- gas-phase dissociative electron attachment e⁻ + SnEtCl3 → SnEtCl2⁻ + Cl: r²SCAN-D4//ωB97X-D3(BJ) (remark: not checked against measurements) thermochemical onset at 0 K 0.74 eV
- Li2IrGa (F-43m), r2SCAN-optimized geometry: HSE06 vF (Fermi-surface average) 10.6 ×10⁵ m/s
- gas-phase dissociation MoCpH2 → MoH2 + Cp: PBE0-D3(BJ)//ωB97X-D3(BJ) (remark: not checked against measurements) bond strength (BDE, 0 K) 3.36 eV
- single Br dopant replacing a host atom 1.8 Å under the Cu(100) surface: rev-vdW-DF2 (remark: this method missed its lab check on pure metals; metastable, as the impurity lies over 1 eV lower away from the site) substitutional formation energy E_f (μ_Br from gaseous HBr minus 1/2 H2, μ_Cu from bulk solid Cu) 2.18 eV, impurity segregation energy, E(this site) − E(same site type 5.4 Å deep) 0.11 eV
- W(CO)6 adsorbed on a bare amorphous InGaZnO4 slab, molecular adsorbate, areal density 0.86 nm⁻²: HSE06-D3//r²SCAN+rVV10 (remark: not checked against measurements; one small patch, and a learned potential made the glass; a bond of the surface opens) adsorption energy (negative if bound) -1.44 eV
- gas-phase dissociative ionization e⁻ + Sn(vinyl)4 → Sn(vinyl)3 + C2H3⁺ + 2 e⁻: ωB97M-V//ωB97X-D3(BJ) (remark: not checked against measurements) thermochemical onset at 0 K 11.72 eV
- BuNH2 adsorbed on hydroxylated anatase TiO2(001), with 4.7 terminal OH per nm², coverage 0.78 per nm², reacted: C4H12N (with H from the surface, unbound): HSE06-D3//r²SCAN+rVV10 (remark: not checked against measurements; the real surface's reconstruction is left out; other products may be lower) reactive adsorption energy from the gas (negative if exothermic) -1.44 eV
- V2IrB2 (Pnnm), DFT-r2SCAN optimised structure, c0 < a0 < b0: PBEsol areal ballistic conductance for transport normal to the (001) plane 0.686 ×10¹⁵ S/m², areal ballistic conductance for transport normal to the (100) plane 0.433 ×10¹⁵ S/m², areal ballistic conductance for transport normal to the (010) plane 0.543 ×10¹⁵ S/m², areal ballistic conductance for transport normal to the (110) plane 0.467 ×10¹⁵ S/m², areal ballistic conductance for transport normal to the (101) plane 0.652 ×10¹⁵ S/m², areal ballistic conductance for transport normal to the (011) plane 0.677 ×10¹⁵ S/m²